Calculations on Fe (Im-3m) (in tension along [110], other stresses relaxed) with DFT (PBEsol) (remark: past the first instability in PBEsol) yield a bond length d of the most stretched Fe–Fe pair at a tensile strain of 15% of 2.627 Å, a bond length d of the most stretched Fe–Fe pair at a tensile strain of 17.5% of 2.664 Å, a bond length d of the most stretched Fe–Fe pair at a tensile strain of 20% of 2.702 Å, a bond length d of the most stretched Fe–Fe pair at a tensile strain of 22.5% of 2.740 Å, a bond length d of the most stretched Fe–Fe pair at a tensile strain of 25% of 2.780 Å and a bond length d of the most stretched Fe–Fe pair at a tensile strain of 27.5% of 2.822 Å.